Simulation summary

[r2SCAN with HSE06 band edges] lead samarium aluminum oxide Pb2SmAl3O8 [#224], samarium antisite on the lead site (remark: further charges may be stable; The perfect crystal gains by a distortion that a defect or a carrier set off in another calculation, so it is probably unstable at 0 K, and these numbers are for the undistorted form; 4f levels left out): transition level above valence band (+1/0) = 3.47 eV, transition level below conduction band (+1/0) = 0.60 eV
[hybrid DFT (HSE06)] pyrochlore Y2Ge2O7, magnesium dopant on an yttrium site (remark: further charges may be stable): transition level above valence band (+1/0) = 0.15 eV, transition level below conduction band (+1/0) = 5.04 eV, transition level above valence band (0/-1) = 0.77 eV, transition level below conduction band (0/-1) = 4.41 eV
[hybrid DFT (HSE06)] cadmium zinc sulfide CdZn3S4 [#215], nitrogen dopant on a sulfur site: transition level above valence band (+2/0) = 0.16 eV, transition level below conduction band (+2/0) = 2.78 eV, transition level above valence band (0/-1) = 0.51 eV, transition level below conduction band (0/-1) = 2.43 eV
[r2SCAN+rVV10 with HSE06 band edges] CdSbP [#5], oxygen dopant on a phosphorus site: transition level above valence band (+1/0) = 0.70 eV, transition level below conduction band (+1/0) = 0.01 eV